First-principles data

According to r2SCAN+rVV10, Ba1 Mg1 Sb2 Sr1 (Cmc2_1) (temperature: 600 K) has a frequency below which phonons contribute 50% of κL of 35 cm^-1 and a frequency below which phonons contribute 90% of κL of 87 cm^-1.

According to r2SCAN, Ir1 Mg1 O6 Rh2 (R3) (temperature: 300 K) has a Λ_median of heat-carrying phonons of 97 nm, a median heat-carrier speed of 3.4 km/s and a median phonon lifetime (heat-carrying modes) of 27 ps.

At the r2SCAN level, Lu2 O6 W1 (P2/c) shows an optical dielectric constant of 4.67, an ionic permittivity of 16.0, a real part of the refractive index of 2.16, a birefringence of 0.106, a sub-bandgap reflectance of 0.135 and an electronic dipole polarizability of 14.1 Å³ per formula unit.

At the r2SCAN level, perovskite-type copper(II) tantalate (Pmmm) shows a Cu root mean square displacement (1D RMSD) at 298 K of 0.069 Å, a Ta root mean square displacement (1D RMSD) at 298 K of 0.064 Å and an O root mean square displacement (1D RMSD) at 298 K of 0.076 Å.